Q: What does r2SCAN meta-GGA give for Cs2AuF6 [No. 139]?
A: The absolute value of the spin moment μS at the Au site (SOC included) is 0.41 μ_B.

Task: estimate the r2SCAN meta-GGA result for La2ScZn [Imm2].
Answer: La 5d orbital occupancy per atom 2.6, DOS-weighted average of E − EF over occupied La 5d states -1.13 eV, La 4f orbital occupancy per atom 0.1, DOS-weighted average of E − EF over occupied La 4f states -0.68 eV, Sc 3d orbital occupancy per atom 1.7 and DOS-weighted average of E − EF over occupied Sc 3d states -0.86 eV

Task: estimate the r2SCAN shifted to the HSE06 gap result for PbBe2(BO3)2 [No. 2].
Answer: refractive index at 589 nm at 44° to the c axis 1.82, n (λ = 589 nm, E at 57° to b) 1.86 and n (λ = 589 nm, E at 40° to a) 1.87

Task: estimate the r2SCAN meta-GGA result for EuNb2V2O11 [No. 166].
Answer: Eu 5d orbital occupancy per atom 0.8, DOS-weighted average of E − EF over occupied Eu 5d states -5.36 eV, Eu 4f orbital occupancy per atom 6.6, DOS-weighted average of E − EF over occupied Eu 4f states -0.37 eV, Nb 4d orbital occupancy per atom 2.5 and DOS-weighted average of E − EF over occupied Nb 4d states -6.55 eV

Q: What does r2SCAN meta-GGA give for Sr6Ga2N [No. 14]?
A: The second-order elastic constant C46 is -0.2 GPa.

Task: estimate the r2SCAN meta-GGA result for Na3Sr(CO3)(PO4) [P21].
Answer: elastic shear modulus 23.1 GPa, E-modulus 60.9 GPa, Poisson coefficient 0.32, mass density 3.14 g/cm³, incompressibility K 55.9 GPa and universal anisotropy index (5G_V/GR + KV/KR − 6) 1.3
As measured, it has a density of 3.05 g/cm³ (crawfordite, natural sample, about 0.81 Sr per formula).

Task: estimate the HSE06 hybrid DFT result for CaCeFeN3 [No. 11].
Answer: calculated bandgap 1.1 eV

Task: estimate the r2SCAN meta-GGA result for NiRh2InC [No. 123].
Answer: bulk elastic modulus 223 GPa

Task: estimate the r2SCAN meta-GGA result for Sr2Zn7In [No. 115].
Answer: unscreened Drude plasma energy 5.66 eV, smallest principal Drude plasma energy ħω_p 4.76 eV, position of the lowest plasmon resonance 10.80 eV, plasmonic quality factor −ε1/ε2 at 633 nm 0.63, solar-weighted absorptance of an optically thick sample 29 % and T_lum (film thickness 10 nm) 28 %

Task: estimate the r2SCAN+U result for InPuBr4 [No. 15].
Answer: average Bader volume of In 32.8 Å³, average Bader volume of Pu 22.2 Å³ and average Bader volume of Br 40.2 Å³

Q: What does r2SCAN+rVV10 give for chalcopyrite ZnGeSb2 [No. 122]?
A: The barycentre of the filled part of the Sb 5s band referenced to the valence band edge Ev is -9.67 eV, the Sb 5p orbital occupancy per atom is 3.7 and the barycentre of the filled part of the Sb 5p band referenced to the valence band edge Ev is -3.04 eV.

Task: estimate the r2SCAN meta-GGA result for Li3TcH6 [No. 58].
Answer: ρλ product along the least favorable axis 410 ×10⁻¹⁶ Ω m²